Computed values

| Formula | Symmetry | Functional | Mean atomic volume [Å³ per atom] |
|---|---|---|---|
| RbPuSnBr6 | P312 | r²SCAN+U | 41 |